compound	symmetry	system	method	remark	static k value	experiment
BeMgGe₂As₄	No. 82	-	GGA-PBEsol	doubtful	15.3	-
ordered Mg₀.₇₅Cd₀.₂₅O	No. 65	-	r²SCAN	-	13.6	-
LaAcCs₂SeS₃	No. 6	-	GGA-PBEsol	-	12.9	-
ZnMg₅Se₆	No. 8	-	r²SCAN	-	7.2	-
SrCaZrPbO6	R3	+1.6% uniaxial strain along [1-100]	GGA-PBEsol	-	22.8	-
Ta₂HgO₆	No. 44	-	GGA-PBEsol	-	111.9	-
periclase (magnesium monoxide)	-	[001], [110] shear strain component = +3%	DFT-LDA	-	9.4	unstrained MgO (NaCl type, Fm-3m): static permittivity 10 (at 1 MHz)
CsGaPH	P3m1	-	GGA-PBEsol	-	11.5	-